{"formula": "AlN", "case": "(Li(Al) + Hᵢ) complex, charge +1, spin 1, about Cs symmetry, nucleus: N with 4 Al at 1.88 to 1.90 Å, 2.92 Å from the atom with the most spin, mean of 2 alike", "xc": "PBEsol on HSE06 geometries", "remark": "the ground state is unsure", "isotropic ¹⁴N hyperfine coupling a [MHz]": 0.62, "axial ¹⁴N hyperfine coupling b (A∥ = a + 2b) [MHz]": 1.30, "quadrupole coupling eQVzz/h of ¹⁴N [MHz]": 0.19, "net spin on the atom (in its Voronoi cell) [electrons]": 0.049}